Simulation summary

We ran r2SCAN on Ga8Si (space group Pmma, #51) and found that its atomic volume is 18.3 Å³/atom.
We ran r2SCAN on YAl4N5 (space group Pca21, #29) and found that its calculated VBM–CBM gap is 1.31 eV.